{"formula": "Ba2CaHf3O9", "sg": "Cmmm", "xc": "GGA-PBEsol", "average electron effective mass [m₀]": 0.47}
{"formula": "BaPbN2C2S2Cl2", "sg": "Pm", "case": "-2.4% uniaxial strain along [010]", "xc": "LDA", "average electron effective mass [m₀]": 0.83}
{"formula": "KLaZr2O6", "sg": "P4/mmm", "xc": "vdW-DF", "average electron effective mass [m₀]": 0.60}
{"formula": "ordered Ba₀.₅Ca₀.₅HfO₃", "sg": "Pm, monoclinic", "xc": "r²SCAN", "average electron effective mass [m₀]": 0.58}
{"formula": "HgC2Se2", "sg": "Pc", "xc": "PBEsol+D3(BJ)", "remark": "doubtful", "average electron effective mass [m₀]": 0.70}
{"formula": "ordered Ba₀.₅Ca₀.₅TiO₃", "sg": "I4̄2m, tetragonal", "xc": "LDA", "average electron effective mass [m₀]": 1.08}
{"formula": "InAlZnO₄", "sg": "R3m, rhombohedral", "xc": "GGA-PBEsol", "average electron effective mass [m₀]": 0.25}
{"formula": "YCuOSe", "sg": "R3m, rhombohedral", "xc": "GGA-PBEsol", "average electron effective mass [m₀]": 0.27}
{"formula": "cesium iodide", "sg": "Fm3̄m, cubic", "case": "+3% biaxial strain in the (001) plane, other dimensions held", "xc": "GGA-PBEsol", "average electron effective mass [m₀]": 0.35, "experimental value": "unstrained CsI (CsCl type, Pm-3m): electron mass 0.42 m_e (band mass, not polaron mass)"}
{"formula": "ordered Sn₀.₂₅Ge₀.₂₅Si₀.₅O₂", "sg": "Immm, orthorhombic", "case": "+4.5% shear strain between [001] and [100]", "xc": "rSCAN", "average electron effective mass [m₀]": 0.33}
{"formula": "β-silicon nitride", "case": "-1.5% biaxial strain in the (0001) plane", "xc": "GGA-PBE", "average electron effective mass [m₀]": 0.50, "experimental value": "Si3N4 (amorphous): electron mass 0.5 m_e (film, approximate value)"}
{"formula": "ordered Hg₀.₂₅Zn₀.₇₅S", "sg": "P3m1, trigonal", "case": "+0.75% biaxial strain in the (0001) plane", "xc": "GGA-PBE", "average electron effective mass [m₀]": 0.12}
{"formula": "ordered Rb₀.₇₅Cs₀.₂₅Cl₀.₇₅I₀.₂₅", "sg": "Pm3̄m, cubic", "case": "-1% uniaxial strain along [110]", "xc": "LDA", "average electron effective mass [m₀]": 0.37}
{"formula": "AlGa₅P₆", "sg": "Cm, monoclinic", "xc": "GGA-PBEsol", "remark": "doubtful", "average electron effective mass [m₀]": 0.35}
{"formula": "Sb₂STe₂", "case": "two-dimensional (2D) nanosheet, -1.2% biaxial strain in its plane", "xc": "GGA-PBE", "average electron effective mass [m₀]": 0.14}
{"formula": "cubic cesium antimonide", "sg": "Fm3̄m, cubic", "case": "+2.4% uniaxial strain along [110], other dimensions held", "xc": "RPBE", "average electron effective mass [m₀]": 0.20}
{"formula": "LuScSi₂O₇", "sg": "C2, monoclinic", "xc": "r²SCAN", "average electron effective mass [m₀]": 2.17}
{"formula": "KScAg₄O₄", "sg": "I4̄m2, tetragonal", "case": "at 20 GPa", "xc": "LDA", "average electron effective mass [m₀]": 0.29}
{"formula": "YInAlN₃", "sg": "P3m1, trigonal", "case": "-1% biaxial strain in the (0001) plane", "xc": "GGA-PBEsol", "average electron effective mass [m₀]": 0.43}
{"formula": "SnSi₅C₆", "sg": "P3m1, trigonal", "case": "-2.4% biaxial strain in the (0001) plane, other dimensions held", "xc": "GFN1-xTB (tight binding)", "average electron effective mass [m₀]": 0.86}
{"formula": "Sn3S5Se", "sg": "P3m1", "case": "at 1 GPa", "xc": "r²SCAN+rVV10", "average electron effective mass [m₀]": 0.38}
{"formula": "y-yttrium disilicate", "case": "+1% uniaxial strain along [100]", "xc": "revPBE", "average electron effective mass [m₀]": 0.49}
{"formula": "n = 2 Ruddlesden–Popper Sr₃Ti₂O₇", "case": "-0.8% uniaxial strain along [110]", "xc": "LAK", "average electron effective mass [m₀]": 0.69}
{"formula": "TiSiO4", "sg": "Cmmm", "xc": "GGA-PBE", "average electron effective mass [m₀]": 0.83}
{"formula": "15R-zinc sulfide", "xc": "BLYP", "average electron effective mass [m₀]": 0.16, "experimental value": "ZnS (phase not stated): electron mass 0.28 m_e (at Γ)"}
{"formula": "SrPbZr₂O₆", "sg": "I4̄2m, tetragonal", "case": "+1.5% biaxial strain in the (001) plane", "xc": "mBJ", "average electron effective mass [m₀]": 0.79}
{"formula": "ordered In₀.₅Al₀.₅BP₂", "sg": "Amm2, orthorhombic", "case": "+1% uniaxial strain along [001]", "xc": "GGA-PBE", "remark": "doubtful", "average electron effective mass [m₀]": 0.51}
{"formula": "ε-gallium telluride", "xc": "r²SCAN+D3(BJ)", "average electron effective mass [m₀]": 0.36}
{"formula": "Mg₂TiSiO₆", "sg": "R3, rhombohedral", "case": "+1.6% biaxial strain in the (10-10) plane, other dimensions held", "xc": "LDA", "average electron effective mass [m₀]": 1.96}
{"formula": "Si₂GeO₆", "sg": "C222, orthorhombic", "case": "+2% biaxial strain in the (001) plane, other dimensions held", "xc": "LDA", "average electron effective mass [m₀]": 0.53}
{"formula": "Cs₂SnBr₃I₃", "sg": "R3m, rhombohedral", "xc": "GGA-PBEsol", "average electron effective mass [m₀]": 0.21}
{"formula": "ordered Cd₀.₂₅Mg₀.₇₅S₀.₇₅Te₀.₂₅", "sg": "P3m1, trigonal", "case": "-1% biaxial strain in the (0001) plane", "xc": "GGA-PBEsol", "average electron effective mass [m₀]": 0.20}